Calculated properties

r2SCAN+rVV10 run on CsC6HO4Cl2·2H2O (space group P21/c) finished: modulus of rigidity = 8.8 GPa, E = 23.0 GPa, Poisson ratio (ν) = 0.31, volumetric mass density = 2.55 g/cc, incompressibility K = 17.0 GPa, universal elastic anisotropy (AU) = 3.6
r2SCAN run on YCo₂Al₁₀ (space group Cmcm, orthorhombic) finished: modulus of rigidity = 76.6 GPa, E = 189 GPa, Poisson ratio (ν) = 0.23, volumetric mass density = 4.00 g/cc, incompressibility K = 117 GPa, universal elastic anisotropy (AU) = 0.02
r2SCAN run on BaFeNiAs₂ (space group I4̄m2, tetragonal) finished: modulus of rigidity = 33.9 GPa, E = 86.9 GPa, Poisson ratio (ν) = 0.28, volumetric mass density = 6.48 g/cc, incompressibility K = 66.5 GPa, universal elastic anisotropy (AU) = 0.75
r2SCAN run on Sc4Ir7Si6 (space group Im-3m) finished: modulus of rigidity = 122 GPa, E = 306 GPa, Poisson ratio (ν) = 0.25, volumetric mass density = 10.9 g/cc, incompressibility K = 204 GPa, universal elastic anisotropy (AU) = 0.01
r2SCAN run on Ti₂WSn (space group P4/mmm, tetragonal) finished: modulus of rigidity = 87.6 GPa, E = 223 GPa, Poisson ratio (ν) = 0.28, volumetric mass density = 9.70 g/cc, incompressibility K = 166 GPa, universal elastic anisotropy (AU) = 0.89
r2SCAN run on Al₂C (space group P6₃/mmc, hexagonal) finished: modulus of rigidity = 102 GPa, E = 243 GPa, Poisson ratio (ν) = 0.19, volumetric mass density = 2.78 g/cc, incompressibility K = 131 GPa, universal elastic anisotropy (AU) = 1.1
r2SCAN run on Ca₂Ir₃Al₉ (space group Cmcm, orthorhombic) finished: modulus of rigidity = 71.3 GPa, E = 179 GPa, Poisson ratio (ν) = 0.25, volumetric mass density = 6.33 g/cc, incompressibility K = 119 GPa, universal elastic anisotropy (AU) = 0.08
r2SCAN run on Tl₂U₃O₈(IO₃)₄ (space group P1̄, triclinic) finished: modulus of rigidity = 15.4 GPa, E = 37.9 GPa, Poisson ratio (ν) = 0.23, volumetric mass density = 6.49 g/cc, incompressibility K = 21.2 GPa, universal elastic anisotropy (AU) = 1.9